First-principles data

## K single atom on defective free-standing 1H-WSe2 monolayer with one missing W atom
rev-vdW-DF2 on r²SCAN+rVV10 geometries results
remark: not checked against measurements
barrier to pass through the sheet from where it lands (from above): 2.68 eV
barrier to pass through the sheet from where it lands (from below): 2.68 eV

## lone Pb atom on a free-standing graphene membrane with a divacancy, 4 of its perimeter carbon atoms being replaced by N
rev-vdW-DF2 on r²SCAN+rVV10 geometries results
remark: not checked against measurements
barrier to pass through the sheet from where it lands: 4.72 eV

## one Pb atom on a perfect, vacancy-free 1T-TiS2 ML sheet (freestanding)
HSE06+rVV10 on r²SCAN+rVV10 geometries results
remark: not checked against measurements
barrier to pass through the sheet from where it lands: 4.85 eV

## one Au atom on free-standing pristine monolayer 1H-MoSe2
HSE06+rVV10 on r²SCAN+rVV10 geometries results
remark: not checked against measurements
barrier to pass through the sheet from where it lands: 3.40 eV

## single Y adatom on free-standing pristine graphene
RPBE on r²SCAN+rVV10 geometries results
remark: not checked against measurements; assumes that the spin changes freely
barrier to pass through the sheet from where it lands: 7.92 eV

## Ru adatom on a free-standing 1T-PtS2 monolayer with a nearest-neighbour S divacancy across the layer, one vacancy in the top and one in the bottom face
rev-vdW-DF2 on r²SCAN+rVV10 geometries results
remark: not checked against measurements; the empty opening is metastable; a trap on the path costs more to leave; assumes that the spin changes freely; leaving the opening costs more
barrier to pass through the sheet from where it lands: 0.84 eV

## single Ta atom on suspended single-layer 1H-NbS2 with one V_S in the top face
RPBE on rev-vdW-DF2 geometries results
remark: not checked against measurements; from below, a trap on the path costs more to leave
barrier to pass through the sheet from where it lands (from above): 1.44 eV
barrier to pass through the sheet from where it lands (from below): 1.58 eV

## single titanium atom on free-standing graphene with a divacancy whose 4 rim carbons each carry one H
rev-vdW-DF2 on r²SCAN+rVV10 geometries results
remark: not checked against measurements; leaving the opening costs more
barrier to pass through the sheet from where it lands: 0.44 eV